Within r²SCAN, Ag3Sn4 (space group R-3m) (remark: doubtful: the k-mesh, or the interpolation on it, may be too coarse) is found to have a density of states N(E) averaged over approximately EF ± 0.2 eV of 0.414 states/eV per atom.